| Compound | Space group | Case | Method | Remark | Result |
|---|---|---|---|---|---|
| SiH4* → SiH3* + H* on NiSi(111) (Ni/Si-terminated) with 1.3 nm⁻² of preadsorbed N,N'-diisopropylacetamidinate | - | 1.54 nm² cell, iPr-amd: N,N'-diisopropylacetamidinate | rev-vdW-DF2 | this method missed its lab check on clean surfaces' barriers; an adsorbed state may be short-lived; no saddle was found on the path | energy of the proposed path's top above the adsorbed reactant 0.16 eV |
| adlayer of Me-amd on Al/Cu-terminated θ-CuAl2(101) | - | 1.41 nm² cell, Me-amd: N,N'-dimethylacetamidinate | RPBE//rev-vdW-DF2 | not checked against measurements; the surface itself rearranges; at best metastable in rev-vdW-DF2 | mean formation energy per adsorbate (3.6 per nm², against CH4(g), NH3(g) and H2(g)) 5.49 eV |
| Ru(acac)2(CO)2 adsorbed on Al-terminated RuAl(100) precovered with 22.3 Ru per nm² | - | 1.61 nm² cell, acac: acetylacetonate | rev-vdW-DF2 | this method missed its lab check on clean surfaces; the program warned about an electronic state; the search may have missed a lower arrangement of the layer; it binds differently on the clean surface | change in adsorption energy from the clean surface (positive if weaker) -0.67 eV |
| the transition state for diffusion of O into the Si-terminated NbSi2(10-12) surface | - | the most weakly bound atom of an adsorbed layer of 9.8 O atoms/nm² (10 per cell), with the others left on the surface, between its most stable site on the surface and that up to 2.15 Å deep | rev-vdW-DF2 | the layer reconstructs the surface, and other reconstructions may be lower; the saddle leads to a state with another adatom moved | largest displacement of a host atom (in the cell, from all its O atoms together) 1.51 Å; strain energy of the host lattice (in the cell, from all its O atoms together) 6.76 eV |
| orthorhombic titanium disilicide | Cmcm | platinum-on-titanium substitution, chemical-potential range limited by precipitation of the pure elements or by vacancies forming spontaneously, without other compounds as competing phases | RPBE on r2SCAN geometries | not checked against measurements | solution energy (Ti-rich, Pt from bulk Pt) 2.20 eV; solution energy (Si-rich, Pt from bulk Pt) 0.83 eV |
| diamond cubic silicon | - | complex formed by a substitutional sulfur atom and a substitutional tin atom, charge +1, spin 1/2, about C3v symmetry, nucleus: Si with 4 Si at 2.36 Å, 5.86 Å from the atom with the most spin, mean of 6 alike | r2SCAN on HSE06 geometries | probably depends on the cell's size; the isotropic part lacks core polarization | isotropic ²⁹Si hyperfine coupling a -15.8 MHz; axial ²⁹Si hyperfine coupling b (A∥ = a + 2b) -0.52 MHz |
| α-Al2O3 (0001) (hydroxylated, bridging OH: 15.3 nm⁻²) | - | N atom (in a molecule with no bond to the surface; bonded to 2 C and Si; accepting an H bond from O; one of 2 alike) of intact adsorbed SiMe2(NMe2)2, adsorption density 0.73 nm⁻² | PBEsol ΔSCF on r2SCAN+rVV10 geometries | not checked against measurements | core-level N 1s binding-energy shift (relative to N bonded to 2 C and Si in gaseous SiMe2(NMe2)2) -0.47 eV |
| B-Nb2O5 | C2/c | interstitial N | DD-RSH-CAM | the guest may have taken a host atom's site; this charge state isn't settled | distance from the N atom to its nearest neighbour, O (charge +5) 1.18 Å |
| elementary step O3* ⟶ O2* + O* on a Rh(211) surface precovered with hexafluoroacetylacetonate at 1.7 nm⁻² | - | 1.78 nm² cell, hfac: hexafluoroacetylacetonate | harmonic transition-state theory on rev-vdW-DF2 | this method missed its lab check on clean surfaces' barriers; it may split as it lands; the layer has a lower arrangement that the search missed; the search may have missed a lower arrangement of the layer | log10 of the forward rate constant in s⁻¹ (200 °C) 12.7; log10 of the forward rate constant in s⁻¹ (300 °C) 12.7; log10 of the forward rate constant in s⁻¹ (400 °C) 12.7 |
| halite-structure MgO with 2 Ti and 2 vacancies on the Mg sublattice per 16 formula units | - | lowest-energy config. found, stress = 0, SG C2/m, pseudocubic a ≤ b ≤ c | LDA | the same calculation in r2SCAN+rVV10 missed its lab check | soft-mode frequency along a 223 cm-1; soft-mode frequency along b 255 cm-1; soft-mode frequency along c 223 cm-1; soft-mode share of the ionic permittivity along a 0.30; soft-mode share of the ionic permittivity along b 0.36; soft-mode share of the ionic permittivity along c 0.11 |
| gaseous ZnEtF | - | name: ethylfluorozinc | G0W0@ωB97X-D3(BJ)//ωB97X-D3(BJ) | - | binding energy of occupied level 1 (counted from the highest, with levels of like energy grouped) 10.6 eV |
| MgO | Fm-3m | interstitial O, net spin 1 μB at charge +1 and 0 μB at charge 0 | DD-r2SCAN | such barriers missed their lab check, and real ones can be far lower | Marcus capture barrier (hole capture at charge 0) 0.00 eV |
| cubic tantalum | Im-3m | osmium replacing tantalum at the pure screw (1/2)⟨111⟩ dislocation, Burgers vector b = 1/2⟨111⟩, ξ = ⟨111⟩, linear defect density of 1 per 8.5 Å | PBEsol | the same calculation in r2SCAN missed its lab check; only the best place tried, as it's hardly bound or is repelled | binding energy to the dislocation (positive if they attract) -0.06 eV |
| anatase TiO2(001) hydroxylated to 4.7 terminal OH groups/nm² | - | surface O atom (bonded to Ti, and to Si of the adsorbate; 0.4 Å above the adsorbate-free surface's top heavy atom) beside reacted SiH2I2 (split into H2ISi (on O) and I (on Ti)), adsorption density 0.78 nm⁻² | PBEsol ΔSCF on r2SCAN+rVV10 geometries | its lab check passed, but had no case like this; the real surface's full reconstruction is left out; other products may be lower | core-level O 1s binding energy (from the vacuum level of the adsorbate-free surface, calibrated to one measured line) 536.13 eV; core-level O 1s binding-energy shift (relative to the substrate's own line) 0.44 eV |
| H loss from SiH3CH3* to give SiH2CH3* and H* on the Si-terminated (10-12) facet of TaSi2 already carrying 11.8 Si adatoms per nm² | - | periodic surface cell of 1.53 square nanometres | RPBE//rev-vdW-DF2 | it binds differently on the clean surface | energy of the transition state less that on the clean surface, both relative to the gas 0.76 eV |
| SiH2I adsorbed on Ni-terminated δ-Ni2Si(100) (axes b < a < c) precovered with 2.9 CH2CHCH2 per nm² | - | periodic surface cell of 1.05 square nanometres | r2SCAN+rVV10//rev-vdW-DF2 | the same calculation in rev-vdW-DF2 missed its lab check on clean surfaces | formation energy (against SiH4(g), HI(g) and H2(g)) -2.01 eV |
| first intermediate in the aqueous oxidation of the Si-Si bond of Si(OH)3-SiH2PH2 (a cluster model of phosphorus-doped silicon) by H2O2 | - | 3 further explicit waters, etchant at 1 mol/L, multistep oxidation; at this point: adduct | B3LYP-D4/C-PCM | - | Si-Si distance (bond to the leaving group) 2.375 Å |
| borophosphosilicate glass with three B and two P to 14 Si (modelled as Si28B6P4O75) | - | reaction P=O + HCl → P(Cl)-OH of one molecule with one P=O bond, at one 1.45 Å bond picked as typical, with the attacked P bonded to O at 1.45, O at 1.57, O at 1.57 and O at 1.58 Å, and the double bond's O to 1 P, with the molecule beside it, before it reacts | r2SCAN+rVV10 | the glass is a bond-switching model | Bader charge of the attacked P 3.78 e; Bader charge of the double bond's O -1.46 e; Bader charge of the molecule's Cl -0.43 e; Bader charge of the transferred H 0.40 e |
| cubic zinc selenide | - | chlorine-on-selenium substitution, charge +1, atom: Se with 4 Zn at 2.41 to 2.48 Å, 4.0 Å from the defect | r2SCAN ΔSCF | such values missed their lab check, which had only other elements | core-level Se 3d binding-energy shift (relative to the perfect crystal) 0.40 eV; initial-state part of the Se 3d shift (relative to the perfect crystal) 0.39 eV; final-state (screening) part of the Se 3d shift (relative to the perfect crystal) 0.01 eV |
| neutral aqueous hydrolysis of Si(GeH3)(OH)2–GeH3 (a cluster mimicking SiGe) at the Si–Ge bond | - | 2 additional explicit water molecules, pure water, associative mechanism | LC-ωPBE-D3(BJ)/SMD//B3LYP-D4 | this method missed its lab check; the change with temperature is unreliable; ωB97M-V's barriers for Ge and SiGe are far above those from measured etch rates | log10 of the Eyring rate per bond in s⁻¹ (80 °C, in pure water) -1.9; log10 of the Eyring rate per bond in s⁻¹ (160 °C, in pure water) -0.6 |
| an O vacancy with added 2 H near the interface of amorphous HfO2 on amorphous SiO2 (model 2) | - | 1.0 Å into the amorphous HfO2 from interface 1 | HSE06 | one site in one model; a lower structure may be missing; the passivant doesn't stay bonded at the defect; a nearby site is lower; a lower state of another sort isn't counted; not checked against measurements | binding energy (positive if bound) relative to 2 free H atoms (Fermi level at the VBM of amorphous HfO2) 10.49 eV; binding energy (positive if bound) relative to 2 free H atoms (Fermi level at mid-gap of amorphous HfO2) 4.94 eV |
| cubic germanium | Fd-3m | Ge-site Ag at a perfect (undissociated) screw dislocation, Burgers vector 1/2⟨110⟩, line along ⟨110⟩, core structure: glide set, reconstructed with a double period, one defect per 16.1 Å of line | r2SCAN | this method missed its lab check in Si | binding energy to the dislocation (positive if they attract, Fermi level 0.05 eV above the valence band) 1.38 eV; binding energy to the dislocation (positive if they attract, Fermi level 0.15 eV above the valence band) 1.39 eV |
| thermal ALD of TiSi on Si-terminated TiSi(210) (axes b < c < a) from Ti(N(CH3)2)4, then SiH4 | - | doses: 10 Pa for 2 s then 100 Pa for 10 s, with 5 s purges | a mean-field microkinetic model on r2SCAN+rVV10//rev-vdW-DF2 (worse than guessing on published processes) | this model missed its lab check; growth from the precursor alone may be false; the model has no sink for the precursor's carbon, so any that stays limits growth; saturation is unsure, as dense layers rebuild the surface; no growth of TiSi, with solid SiC favoured; that may be false, as this functional puts deposition too far uphill | net Si growth per cycle (100 °C) 0.00 atoms/nm²; net Ti growth per cycle (100 °C) 0.00 atoms/nm²; net Si growth per cycle (200 °C) 0.12 atoms/nm²; net Ti growth per cycle (200 °C) 0.059 atoms/nm² |
| homogeneous gas-phase protolytic reaction between SiH(CH3)3 and PH3 producing CH3SiH(CH3)PH2 and CH4 | - | - | CCSD(T)//ωB97X-D3(BJ) | - | reaction enthalpy at 298 K -21.0 kJ/mol |
| rutile GeO2 | P42/mnm | Tc on Ge's site, charge -1, spin 1, about D2h symmetry, nucleus: Tc with 6 O at 2.00 to 2.01 Å, part of the defect and with the most spin | DD-PBE0 on HSE06 geometries | not checked against measurements | quadrupole coupling eQVzz/h of ⁹⁹Tc -52.4 MHz |
| rhombohedral indium gallium zinc oxide | R3m | tungsten-on-indium substitution, ordered supercell, q = +2, 1 unpaired e⁻, free carriers excluded as phonon scatterers, averaged over all directions | HSE06 (partly with r2SCAN force constants) + T-matrix and Boltzmann transport | the same calculation in r2SCAN missed its lab check on dopants that give free carriers; the defect's scattering is probably a little low; leaves out scattering by the defect's spin or reorientation; the change in the bonds probably reaches beyond the atoms calculated; the real, disordered material conducts heat much less well | lattice thermal conductivity at 300 K (1e17 defects/cm³) 24.6 W/(m K); lattice thermal conductivity at 300 K (1e18 defects/cm³) 24.5 W/(m K); lattice thermal conductivity at 300 K (1e19 defects/cm³) 23.6 W/(m K); lattice thermal conductivity at 300 K (1e20 defects/cm³) 19.1 W/(m K); lattice thermal conductivity at 300 K (1e21 defects/cm³) 11.0 W/(m K) |
| reconstructed amorphous SiO2 with OH | - | one impact of a neutral 25 eV Ar atom, perpendicular impact on a slab at 0 K, lateral offsets of 1.06 Å from O lying 2.2 Å below the uppermost host atom and 1.50 Å from Si lying 2.4 Å below it, depth negative above that atom | r2SCAN molecular dynamics | one trajectory, not a mean; a learned potential made the glass | depth of the projectile (at 1.2 fs) -1.18 Å; depth of the projectile (at 7.1 fs) -0.53 Å; depth of the projectile (at 13 fs) 0.12 Å; depth of the projectile (at 19 fs) 0.74 Å; depth of the projectile (at 22.9 fs) 1.08 Å; depth of the projectile (at 27.1 fs) 1.40 Å |
| first intermediate in the aqueous oxidation of the Ge-Ge bond of Ge(OH)2-Ge on an edge of a ten-atom cage cut from germanium and capped with H, as on a (100) face (a cluster model of germanium) by peracetic acid | - | 3 further explicit waters, etchant at 1 mol/L, multistep oxidation; at this point: adduct | ωB97M-V/SMD//B3LYP-D4 | - | Ge-Ge Wiberg bond order (bond to the leaving group) 0.90; intrinsic atomic orbital charge on the central Ge 0.92 e; intrinsic atomic orbital charge on the leaving Ge 0.01 e |
| copper | Fm-3m | ordered alloy with Cd substituting for 1 of 16 Cu atoms, neutral Cu15Cd cell of space group Im-3m, uniaxial tension along [110], other stress components relaxed | r2SCAN | - | true tensile stress (at 1% tensile strain) 1.28 GPa; true tensile stress (at 2.5% tensile strain) 2.71 GPa; true tensile stress (at 5% tensile strain) 4.13 GPa; true tensile stress (at 6.2% tensile strain) 4.33 GPa; true tensile stress (at 7.5% tensile strain) 4.24 GPa; true tensile stress (at 10% tensile strain) 3.42 GPa |
| splitting of chemisorbed HBr into bromine and hydrogen adatoms on Mo(321) pre-covered by bromine at 7.2 atoms/nm² | - | periodic surface cell of 1.11 square nanometres | RPBE//rev-vdW-DF2 | any barrier to entering the layer is left out; the saddle is mainly another motion than the bond's breaking | energy of the transition state relative to the gas-phase reactant 0.62 eV |
| HfO2 | Pca21 | Mg on Hf's site, charge -1, spin 1/2, about C1 symmetry, nucleus: O with 3 Hf at 2.02 to 2.21 Å, 2.6 Å from the atom with the most spin | r2SCAN on HSE06 geometries | this charge is never the stable one; the electron may be partly the host's own; in a test radical the isotropic part was over 25% off the all-electron value | isotropic ¹⁷O hyperfine coupling a -16.4 MHz; axial ¹⁷O hyperfine coupling b (A∥ = a + 2b) -14.6 MHz |
| cubic iron | Im-3m | brittle cleavage along a (100) sheet of Al solutes occupying Fe lattice sites, Al areal density 3.22 nm⁻², i.e. 1 per 4 in-plane primitive cells, uncharged cell, interlayer spacing 1.39 Å at the cut | PBEsol | - | largest atomic magnetic moment (at a rigid opening of 0.25 Å) 2.34 μB; largest atomic magnetic moment (at a rigid opening of 0.45 Å) 2.48 μB; largest atomic magnetic moment (at a rigid opening of 0.65 Å) 2.57 μB; largest atomic magnetic moment (at a rigid opening of 0.9 Å) 2.63 μB; largest atomic magnetic moment (at a rigid opening of 1.4 Å) 2.80 μB; largest atomic magnetic moment (at a rigid opening of 2.2 Å) 2.91 μB |